a-WO3 (4.1 OH/nm², model of W native oxide) vs. a-SiO2 (4.1 OH/nm²), initial uptake of bis(cyclopentadienyl)dihydridomolybdenum with no inhibitor, precursor at 10 Pa by transition-state theory on optB88-vdW//r2SCAN+rVV10 (no better than guessing on published processes) (remark: r2SCAN+rVV10 missed its lab check on sticking probabilities; first steps on ideal surfaces, not a film's selectivity; one patch of a glass that a learned potential made; the limits are for a further step that takes 1 s or no time; the slab has a lower form; this approach missed its lab check on selectivity; uptake on SiO2 may be too high) => lower limit of log10 of the uptake rate on oxidised W over that on SiO2 at 150 °C -3.6, lower limit of log10 of the uptake rate on oxidised W over that on SiO2 at 250 °C -1.7, upper end of the estimated range of log10 of the oxidized W to SiO2 uptake rate ratio at 150 °C 2.9, upper end of the estimated range of log10 of the oxidized W to SiO2 uptake rate ratio at 250 °C 0.4